Formula; System; Method; Result
otherwise H-covered Si(001)-2×1; reaction AsH2C(CH3)3(g) → AsHC(CH3)3* + H* (dissociative adsorption) at the two atoms of one dimer (bare Si and bare Si), 2.36 nm² cell; r2SCAN+rVV10; "zero-point energy correction to the activation energy from the adsorbed state -0.07 eV; ZPE contribution to the saddle-point energy relative to the separated reactants -0.04 eV; zero-point energy correction to the adsorption energy before reaction 0.03 eV; change in zero-point energy from the separated reactants to the product 0.02 eV"
α-cristobalite SiO2(101) with 4.9 single Si-OH groups per nm²; "reaction O-TaCl4* + Si2H6 → O-TaHCl3* + SiH2(SiH3)Cl (ligand swap with a co-reactant; following O-H* + TaCl5 → O-TaCl4* + HCl; the grafted Ta is bonded to one O and one OH of the surface), 1.63 nm² supercell"; r2SCAN+rVV10; "zero-point energy correction to the activation energy from the adsorbed state 0.00 eV; ZPE contribution to the saddle-point energy relative to the separated reactants 0.03 eV; zero-point energy correction to the adsorption energy before reaction 0.03 eV; ZPE(separated products) − ZPE(separated reactants) -0.01 eV"